bixbyite Y$_{2}$O$_{3}$, point defect Sc$_{\mathrm{Y}}$, charge +1, spin 1/2, on the Y site with 6 O at a mean 2.28 Å, about C1 symmetry, nucleus: Y with 6 O at 2.22 to 2.34 Å, 2.34 Å from the atom with the most spin | HSE06 (remark: the isotropic part lacks core polarization) | ⁸⁹Y Fermi contact coupling a$_{iso}$: 7.33 MHz | A$_{dip}$(⁸⁹Y) (A∥ = A$_{iso}$ + 2A_dip): -0.25 MHz